Calculated properties

MnSTe (F-43m) by PET-OMat-S (machine-learned potential) -> volume per atom 19.4 Å^3/atom
AgNa2Au (I-4m2) by LDA (remark: doubtful: it includes the strain energy of another functional's geometry) -> ΔH_mix relative to AuAg3 (I4/mmm) and AuNa3 (I4/mmm) -16.66 meV atom⁻¹
Ta6C5 (C2/m) by HSE06 -> volume per atom 11.9 Å^3/atom
ZnCd2MgTe4 (Pmm2) by mTASK -> average electron effective mass 0.18 m0